DFT results

At the DFT (PBE) level, Li2Ni3C (#212) shows an atomic volume of 9.8 Å^3/atom.
At the PET-MAD-S 1.6+D3(BJ) (machine-learned potential) level, HgBe2SeTe2 (Imm2) shows an atomic volume of 24.2 Å^3/atom.
At the DFT (PBE) level, HfTi3O8 (#12) (+1.6% strain along the [001] axis, no transverse cell relaxation) shows an average distance from each atom to its closest neighbor of 1.978 Å, a smallest first-neighbour distance of titanium of 1.955 Å and a maximum distance from Ti to its first-shell neighbors of 2.067 Å.
At the DFT (PBE) level, zinc metastannate (#155) (-1.2% (0001) biaxial strain) shows an electron band mass of 0.18 m_0.